[r²SCAN] triclinic SnB₄O₇ [P-1]: modulus of rigidity = 16 GPa, modulus of elasticity = 40 GPa
[r²SCAN] triclinic Sn₄Zr₅O₁₅ [P-1]: modulus of rigidity = 48 GPa, modulus of elasticity = 127 GPa
[r²SCAN] cubic Zr₂CN [Fd-3m]: modulus of rigidity = 180 GPa, modulus of elasticity = 435 GPa
[GGA-PBEsol] hexagonal Al₃Hf₇B₂₀ [P6/mmm]: modulus of rigidity = 163 GPa, modulus of elasticity = 395 GPa
[r²SCAN] KLiMgTe2 [P21/c]: modulus of rigidity = 15 GPa, modulus of elasticity = 36 GPa
[r²SCAN] monoclinic CdCa₄O₅ [C2/m]: modulus of rigidity = 74 GPa, modulus of elasticity = 184 GPa
[r²SCAN] tetragonal Al₈Ni₁₄CsP₂ [P4/mmm]: modulus of rigidity = 47 GPa, modulus of elasticity = 122 GPa
[r²SCAN+rVV10] La3BiTe3 [R3c]: modulus of rigidity = 31 GPa, modulus of elasticity = 79 GPa
[r²SCAN] monoclinic Sn₄B₂O₁₁ [P2]: modulus of rigidity = 67 GPa, modulus of elasticity = 177 GPa
[r²SCAN] cubic TaHf₃C₄ [Pm-3m]: modulus of rigidity = 215 GPa, modulus of elasticity = 510 GPa
[r²SCAN] triclinic W₆HfMnLa₂O₂₄ [P1]: modulus of rigidity = 25 GPa, modulus of elasticity = 64 GPa
[r²SCAN+rVV10] tetragonal In₂HgSe₄ [I-42m]: modulus of rigidity = 16 GPa, modulus of elasticity = 43 GPa
[r²SCAN] trigonal Sr₁₀O₂₆P₆ [P-3]: modulus of rigidity = 43 GPa, modulus of elasticity = 109 GPa
[r²SCAN] β-VO(PO4) [Pnma]: modulus of rigidity = 38 GPa, modulus of elasticity = 90 GPa
[r²SCAN] orthorhombic Al₃Ni₂Sr [Cmcm]: modulus of rigidity = 53 GPa, modulus of elasticity = 132 GPa
[r²SCAN+rVV10] trigonal CaCsSiTe₃ [P-31m]: modulus of rigidity = 12 GPa, modulus of elasticity = 30 GPa
[r²SCAN] Ni2IrPt2 [I4mm]: modulus of rigidity = 113 GPa, modulus of elasticity = 296 GPa
[r²SCAN] trigonal Mg₁₅Te₄Se₁₁ [P-3m1]: modulus of rigidity = 42 GPa, modulus of elasticity = 103 GPa
[r²SCAN+rVV10] monoclinic Sr₄SiTeSe [Cc]: modulus of rigidity = 22 GPa, modulus of elasticity = 53 GPa
[r²SCAN+rVV10] trigonal ScMgLiTe₃ [P-31m]: modulus of rigidity = 28 GPa, modulus of elasticity = 71 GPa
[r²SCAN+U] monoclinic WTl₂O₆ [P2/c]: modulus of rigidity = 35 GPa, modulus of elasticity = 93 GPa
[GGA-PBEsol] cubic Ba₄LiB₃N₆ [Im-3m]: modulus of rigidity = 30 GPa, modulus of elasticity = 79 GPa
[r²SCAN+rVV10] RhB [P63/mmc]: modulus of rigidity = 118 GPa, modulus of elasticity = 312 GPa
[r²SCAN] monoclinic Sc₃CO₂ [C2/m]: modulus of rigidity = 133 GPa, modulus of elasticity = 321 GPa